{"formula": "Li11ZrSb5", "sg": "Cm", "xc": "r2SCAN meta-GGA", "bulk modulus [GPa]": 31}
{"formula": "Sr2CuWO6", "sg": "I4/m", "xc": "r2SCAN+U", "bulk modulus [GPa]": 143}
{"formula": "CePt2B2C", "sg": "I4/mmm", "xc": "r2SCAN+rVV10", "bulk modulus [GPa]": 203}
{"formula": "ordered Mg0.5Hg0.25Cd0.25Se", "sg": "I-42m", "xc": "r2SCAN+rVV10", "bulk modulus [GPa]": 52}
{"formula": "La2MoO6", "sg": "I41/acd", "xc": "r2SCAN meta-GGA", "bulk modulus [GPa]": 104}
{"formula": "L10 CrPt", "xc": "r2SCAN meta-GGA", "bulk modulus [GPa]": 197}
{"formula": "Y6MgRh2", "sg": "Immm", "xc": "r2SCAN meta-GGA", "bulk modulus [GPa]": 59}
{"formula": "Mg2Hg2OF6", "sg": "Fd-3m", "xc": "r2SCAN meta-GGA", "bulk modulus [GPa]": 110}